Calculated properties

Calculations on the reaction HCOOH* → CHOH* + O* on Ru(0001) precovered with 1.3 PhEt per nm² (1.59 nm² cell, PhEt: ethylbenzene) with harmonic transition-state theory on optB88-vdW//rev-vdW-DF2 (remark: the same calculation in rev-vdW-DF2 missed its lab check on clean surfaces' barriers) yield a log10(k1/s⁻¹), forward step, T = 200 °C of 6.4, a log10(k1/s⁻¹), forward step, T = 300 °C of 7.3 and a log10(k1/s⁻¹), forward step, T = 400 °C of 8.0.

Calculations on MoCl4(a) → MoCl3(a) + Cl(a) on the Mo(110) surface with a preadsorbed chlorine density of 8.0 atoms/nm² (1.12 nm² cell) with harmonic transition-state theory on optB88-vdW//rev-vdW-DF2 (remark: the same calculation in rev-vdW-DF2 missed its lab check on clean surfaces' barriers; the layer rearranges into a higher form than its reference, and a lower one may exist; an adsorbed state may be short-lived; the barrier may be far too high, as the path may not begin at the reactant's lowest pose; may be too fast, as any rise to the separated fragments isn't counted) yield a log10(k1/s⁻¹), forward step, T = 200 °C of 7.9, a log10(k1/s⁻¹), forward step, T = 300 °C of 8.8 and a log10(k1/s⁻¹), forward step, T = 400 °C of 9.4.